Computed values

Formula  Symmetry  System  Theory  Remark  Result
L10 PdPt  P4/mmm, #123  -  EAM (force field)  -  atomic volume 14.7 Å3/atom
NbSnS2Se2  Cm  +5.4% shear strain between [010] and [100]  r2SCAN+rVV10  -  DOS within ~0.2 eV of E_F 0.374 states/eV per atom
LiMn2NaO4  Pmm2, #25  -  rSCAN  -  max. atomic spin moment m_s 3.703 Bohr magnetons
SnSSe  P-6m2  -  DFT (PBE)  -  DOS within ~0.2 eV of E_F 0.419 states/eV per atom
Ag2Br4Cl2Sn  I4/mmm, #139  -  MACE-MPA-0 (machine-learned potential)  doubtful: it relaxed to a cell whose proportions differ from the given one's by over 8%  lowest Γ-point phonon frequency excluding acoustic modes (imaginary reported as negative) -93.56 1/cm
CuLaO3  Pm-3m, #221  relaxed from P4/mmm  DFT-LDA  doubtful: it includes the strain energy of another functional's geometry  energy per atom referenced to the R-3c structure 10.65 meV atom⁻¹
GeSe3Sn2  P-3m1, #164  biaxial ε_∥ = +1.5%, (10-10) plane  DFT (PBE)  -  atomic volume 26.8 Å3/atom
Ge2O6Ti  C222, #21  -  DFT (PBE)  -  heat of formation -2.07 eV/atom
Rh  Fm-3m  at 6 GPa  DFT (PBEsol)  -  DOS within ~0.2 eV of E_F 1.228 states/eV per atom; ⟨v_F⟩ 6.368 10⁵ m/s
HfSe4Ti  P-3m1, #164  [11-20] axis strained uniaxially by +3%  r2SCAN+D3(BJ)  -  unit cell dimension a 3.664 Å; lattice constant c 12.13 Å; crystallographic density D_x 6.278 g/cm3; mean nearest-neighbour distance 2.599 Å; minimum first-shell coordination distance d_min of Se 2.562 Å; largest Se–ligand distance in the first coordination shell 2.660 Å
Mg5Se6Te2Zn3  P1, #1  P1 ordered phase, 54% dissimilar pairs  DFT-LDA  -  crystallographic density D_x 4.260 g/cm3; mean nearest-neighbour distance 2.491 Å; unit cell dimension a 7.964 Å; lattice parameter b 7.965 Å; lattice constant c 8.308 Å
Al4As4GaSb  R3m, #160  biaxial ε_∥ = -2.4%, (0001) plane  HSEsol  -  calculated bandgap 0.94 eV
CdH2O4Si  Pm, #6  -  MACE-MPA-0 (machine-learned potential)  -  atomic volume 8.6 Å3/atom
PbCdSe2  Cm  -  r2SCAN+rVV10  doubtful: the gap is so narrow that the bands may be inverted  hole conductivity effective mass (directional harmonic mean) 0.195 m_0
Cd3SeTe2  P3m1, #156  [0001] axis strained uniaxially by -2.4%  DFT-LDA  without LO-TO splitting  highest Γ-point phonon frequency 191 1/cm
As6GaIn5  P-4m2, #115  -  DFT (PBEsol)  -  atomic volume 27.3 Å3/atom